Task: estimate the RPBE result for the Fe5Co3(100) surface (Im-3m).
Answer: E_surf 2.39 J/m^2

Task: estimate the r2SCAN result for the LiMgAg3(112) surface (P2_1/m).
Answer: E_surf 0.89 J/m^2

Task: estimate the r2SCAN result for the (01-13) surface of Sc2C (P-3m1).
Answer: E_surf 1.20 J/m^2

Q: What does r2SCAN give for the TmPd2Si(111) surface (Pnma)?
A: The E_surf is 1.56 J/m^2.

Q: What does r2SCAN give for the Heusler Fe2TiAl(111) surface?
A: The E_surf is 2.34 J/m^2.

Q: What does r2SCAN give for the (132) surface of Rh6CuAl5 (Cmmm)?
A: The E_surf is 2.21 J/m^2.

Q: What does r²SCAN+rVV10 give for the Sc8C3N(01-12) surface (R-3m)?
A: The E_surf is 1.39 J/m^2.

Q: What does r2SCAN give for the (20-21) surface of Ba3SrTa2O9 (P63/mmc) (remark: may be polar)?
A: The E_surf is 1.00 J/m^2.

Task: estimate the r2SCAN result for the Ag4In4WO4(SeO4)7(20-1) surface (Cm).
Answer: E_surf 0.34 J/m^2

Task: estimate the r2SCAN result for the V3B2(110) surface (P4/mbm).
Answer: E_surf 4.08 J/m^2

Q: What does r2SCAN give for the Ba6La2Ga4O15(110) surface (Cc)?
A: The E_surf is 0.91 J/m^2.

Task: estimate the r²SCAN+rVV10 result for the Pd(331) surface.
Answer: E_surf 2.14 J/m^2
As measured, Pd (fcc, Fm-3m) has a mean surface energy of 2.1 J/m².

Task: estimate the r²SCAN+rVV10 result for the Ag8Cd4Ge3NbTe12Se4(11-2) surface (Cm).
Answer: E_surf 0.39 J/m^2

Task: estimate the r2SCAN result for the (010) surface of Rb2MoO4 (Pnma).
Answer: E_surf 0.26 J/m^2

Q: What does r2SCAN give for the Ti3Ni4Ga2(11-21) surface (P-3m1) (without spin polarization)?
A: The E_surf is 2.12 J/m^2.

Q: What does r²SCAN+rVV10 give for the In2SeS5(2-21) surface (P1)?
A: The E_surf is 0.33 J/m^2.